formula, case, method, remark, result
amorphous HfO₂ with 6.7 OH/nm², "reaction GaMe3 → GaMe2* + Me* (GaMe3 = trimethylgallium), 1.19 nm² periodic slab, gas held at 10 Pa", transition-state theory on r2SCAN+rVV10, "this method missed its lab check on sticking probabilities; one patch of a glass that a learned potential made; the product can fall back, so it assumes a further step that takes 1 s; with estimated vibrations", "log10(net TOF / s⁻¹) at 150 °C, without competing reactions -4.2; log10(net TOF / s⁻¹) at 250 °C, without competing reactions -6.2; log10(net TOF / s⁻¹) at 350 °C, without competing reactions -7.6; log10(net TOF / s⁻¹) at 450 °C, without competing reactions -8.6"
amorphous SiO₂ with 4.1 OH/nm², "reaction O-H* + Mo(NtBu)2(NMe2)2 → O-Mo(NtBu)2(NMe2)* + HNMe2 (Mo(NtBu)2(NMe2)2 = bis(tert-butylimido)bis(dimethylamido)molybdenum) at a full inhibitor layer of butylphosphonic acid (bound by BuPO3H2 + OH* → PC4H10O3* + H2O; 3.4 per nm²), 1.45 nm² periodic slab, gas held at 10 Pa", transition-state theory on rev-vdW-DF2//r2SCAN+rVV10, "not checked against measurements; from a constrained structure, not a true saddle; one patch of a glass that a learned potential made; the final products' energy is unknown; the slab has a lower form; with estimated vibrations", "log10(net TOF / s⁻¹) at 150 °C, without competing reactions -61.4; log10(net TOF / s⁻¹) at 250 °C, without competing reactions -51.2; log10(net TOF / s⁻¹) at 350 °C, without competing reactions -44.3"
non-crystalline Si₃N₄ with 4.3 surface NH₂ and 4.3 surface NH per square nanometer, "reaction N-H* + MoO2Cl2 → N-MoO2Cl* + HCl at a full inhibitor layer of benzenethiol (bound by PhSH + NH2* → C6H5S* + NH3; 3.4 per nm²), less one molecule per cell,, 1.16 nm² periodic slab, gas held at 10 Pa", transition-state theory on ωB97M-V//r2SCAN+rVV10, not checked against measurements; its edge-sharing tetrahedra may be unusually reactive; one patch of a glass that a learned potential made; other bonds change too; the slab has a lower form; with estimated vibrations, "log10(net TOF / s⁻¹) at 250 °C, without competing reactions -4.2; log10(net TOF / s⁻¹) at 400 °C, without competing reactions -3.3; log10(net TOF / s⁻¹) at 550 °C, without competing reactions -2.7"
amorphous Al₂O₃ with 7.2 OH/nm², "reaction Mo(CO)6 → Mo(CO)5* + CO at a full inhibitor layer of benzenethiol (bound by PhSH + OH* → C6H5S* + H2O; 2.7 per nm²), less one molecule per cell,, 1.11 nm² periodic slab, gas held at 10 Pa", transition-state theory on optB88-vdW//r2SCAN+rVV10, not checked against measurements; one patch of a glass that a learned potential made; the slab has a lower form; with estimated vibrations, "log10(net TOF / s⁻¹) at 150 °C, without competing reactions -9.4; log10(net TOF / s⁻¹) at 250 °C, without competing reactions -7.8; log10(net TOF / s⁻¹) at 350 °C, without competing reactions -6.6"
"Ru (0001), bare", "reaction Hf(NO3)4 → HfN4O12* (with its ring open) at a full inhibitor layer of butanethiol (bound by BuSH → C4H9S* + ½ H2; 5.7 per nm²), less one molecule per cell,, 1.57 nm² periodic slab, gas held at 10 Pa", transition-state theory on optB88-vdW//r2SCAN+rVV10, "not checked against measurements; from a constrained structure, not a true saddle; the adsorbed precursor is ionized, so this holds only at about one per cell; the inhibitors move aside, over an unknown barrier; the top may be a constrained point on the way into the layer; with estimated vibrations", "log10(net TOF / s⁻¹) at 150 °C, without competing reactions 4.1; log10(net TOF / s⁻¹) at 250 °C, without competing reactions 4.0; log10(net TOF / s⁻¹) at 350 °C, without competing reactions 3.6"
bare W(110), "reaction CoCp(CO)2 → C7H4CoO2* + H* (by C-H scission; CoCp(CO)2 = dicarbonyl(cyclopentadienyl)cobalt), 1.13 nm² cell, gas at 10 Pa", transition-state theory on optB88-vdW//r2SCAN+rVV10, r2SCAN+rVV10 missed its lab check on sticking probabilities; assumes that the H is carried off; the adsorbed molecule has a nearly broken bond; with estimated vibrations, "log10(net TOF / s⁻¹) at 150 °C, without competing reactions 1.2; log10(net TOF / s⁻¹) at 250 °C, without competing reactions 3.5; log10(net TOF / s⁻¹) at 350 °C, without competing reactions 4.2; log10(net TOF / s⁻¹) at 450 °C, without competing reactions 4.2"
"Cu (111), bare", "reaction Ru(EtCp)2 → C14H17Ru* + H* (by C-H scission; Ru(EtCp)2 = bis(ethylcyclopentadienyl)ruthenium) at a full inhibitor layer of 3-hexyne (bound by hexyne → C6H9* + ½ H2; 2.7 per nm²), 1.48 nm² periodic slab, gas held at 10 Pa", transition-state theory on optB88-vdW//r2SCAN+rVV10, "not checked against measurements; an unconfirmed saddle; assumes that the H is carried off; the inhibitors move aside, over an unknown barrier; with estimated vibrations", "log10(net TOF / s⁻¹) at 150 °C, without competing reactions -11.9; log10(net TOF / s⁻¹) at 250 °C, without competing reactions -9.8; log10(net TOF / s⁻¹) at 350 °C, without competing reactions -8.3"
"Mo (110), bare", "reaction Mo(NtBu)2(NMe2)2 → Mo(NtBu)2(NMe2)* + NMe2* (Mo(NtBu)2(NMe2)2 = bis(tert-butylimido)bis(dimethylamido)molybdenum) at a full inhibitor layer of butanal (bound by butanal → C4H7O* + ½ H2; 5.9 per nm²), 1.54 nm² periodic slab, gas held at 10 Pa", transition-state theory on optB88-vdW//r2SCAN+rVV10, "not checked against measurements; a structure isn't fully relaxed; from a constrained structure, not a true saddle; the final products' energy is unknown; with estimated vibrations", "log10(net TOF / s⁻¹) at 150 °C, without competing reactions -54.8; log10(net TOF / s⁻¹) at 250 °C, without competing reactions -45.7; log10(net TOF / s⁻¹) at 350 °C, without competing reactions -39.5"
bare TiN(100) surface, "reaction [C2H6N]* + Mo(C6H6)2 → [C2H6N]Mo(C6H6)* + C6H6 at a full inhibitor layer of bis(dimethylamino)dimethylsilane (bound by SiMe2(NMe2)2 → SiC4H12N* + C2H6N*; 1.1 per nm²), 1.78 nm² periodic slab, gas held at 10 Pa", transition-state theory on r2SCAN+rVV10, "not checked against measurements; a structure isn't fully relaxed; from a constrained structure, not a true saddle; its electronic state is in doubt; other bonds change too; the true top may be higher; with estimated vibrations", "log10(net TOF / s⁻¹) at 150 °C, without competing reactions -16.2; log10(net TOF / s⁻¹) at 250 °C, without competing reactions -13.1; log10(net TOF / s⁻¹) at 350 °C, without competing reactions -10.9"